tetragonal Li₄PbSe₂I₂ in No. 123, neutral Pb-on-I antisite (Pb_I) (4-fold site), 36-atom supercell / DFT (LDA) (remark: doubtful) / net spin magnetic moment per cell 0.001 μB / maximum site-projected spin moment 0.000 μB
monoclinic Ga₅AlP₆ in No. 6, neutral Ga-site vacancy (V_Ga) (site 5 of 5), 24-atom supercell / DFT (PBEsol) (remark: doubtful) / net spin magnetic moment per cell 0.100 μB / maximum site-projected spin moment 0.023 μB
indium(III) phosphide (InP), Ge substitutional on In (Ge_In), 1/27 substitution / r2SCANh (remark: doubtful) / net spin magnetic moment per cell 1 μB
TiSn2Se6 in P-3m1, In substituting for Sn, 1 in 8 / optB88-vdW (remark: doubtful) / net spin magnetic moment per cell 0.973 μB
Ge2SiN4 in I-42d, neutral Si vacancy, 28-atom cell / DFT (PBEsol) / net spin magnetic moment per cell 4 μB / maximum site-projected spin moment 0.488 μB
InGaSSe, Br substitutional on S (Br_S) in a sheet, 1/9 substitution / DFT (PBEsol) (remark: doubtful) / net spin magnetic moment per cell 0.498 μB / maximum site-projected spin moment 0.016 μB
hexagonal aluminum monoxycarbide (Al₂CO) in No. 187, Ti substitutional on Al (Ti_Al) (next to 3 C and 2 O), 1/16 substitution / DFT (PBE) / net spin magnetic moment per cell 0.924 μB / maximum site-projected spin moment 0.607 μB
alpha-silicon nitride, Ga substitutional on Si (Ga_Si) (site 1 of 2), 1/12 substitution / rSCAN (remark: doubtful: the moment doesn't fit the electron count, so bands are partly filled on this k-mesh) / net spin magnetic moment per cell 0.500 μB / maximum site-projected spin moment 0.119 μB
trigonal Ga₄Te₃Se in No. 156, P substitutional on Te (P_Te) (site 2 of 3), 1/12 substitution / DFT (LDA) (remark: doubtful) / net spin magnetic moment per cell 0.000 μB / maximum site-projected spin moment 0.000 μB
tetragonal CZGSe (Cu₂ZnGeSe₄) in No. 82, Mn substitutional on Cu (Mn_Cu) (site 1 of 2), doped with 10% manganese / DFT (LDA) (remark: doubtful: the moment doesn't fit the electron count, so bands are partly filled on this k-mesh) / net spin magnetic moment per cell 4.104 μB / maximum site-projected spin moment 3.475 μB
monoclinic Mo₄S₂AsTe₅ in No. 8, mid pair / rVV10 (remark: doubtful: the moment doesn't fit the electron count, so bands are partly filled on this k-mesh) / net spin magnetic moment per cell 0.709 μB / maximum site-projected spin moment 0.106 μB
Cd3SSe2 in Cm, neutral Cd vacancy (site 1 of 6), 36-atom cell / DFT (r2SCAN) (remark: doubtful: the moment doesn't fit the electron count, so bands are partly filled on this k-mesh) / net spin magnetic moment per cell 1.182 μB / maximum site-projected spin moment 0.182 μB
ScInAlN3 in P3m1, neutral Al vacancy, 24-atom cell / DFT (PBEsol) (remark: doubtful: the moment doesn't fit the electron count, so bands are partly filled on this k-mesh) / net spin magnetic moment per cell 1.251 μB / maximum site-projected spin moment 0.133 μB
monoclinic magnesium metavanadate (MgV₂O₆) in No. 12, neutral O-site vacancy (v_O) (3-fold site), 27-atom supercell / DFT (PBEsol) / net spin magnetic moment per cell 2 μB / maximum site-projected spin moment 1.382 μB
monoclinic Ga₂Te₂S in No. 9, neutral Ga-site vacancy (V_Ga) (next to 1 S and 3 Te), 40-atom supercell / hybrid DFT (HSE06) (remark: doubtful) / net spin magnetic moment per cell 1 μB
hexagonal gallium(II) sulfide (GaS) in No. 186, P substitutional on S (P_S) (site 1 of 4), 1/24 substitution / DFT (LDA) (remark: doubtful) / net spin magnetic moment per cell 0.000 μB / maximum site-projected spin moment 0.000 μB